crystal & case & functional & remark & segregation energy from a substitutional site in bulk Mo (negative if bound) (most stable site) [eV] \\
\hline
P at the Σ11 (113)[1-10] symmetric tilt grain boundary in bcc Mo & one solute atom per 0.99 nm² & DFT-PBEsol & the same calculation in r2SCAN missed its lab check & -2.04 \\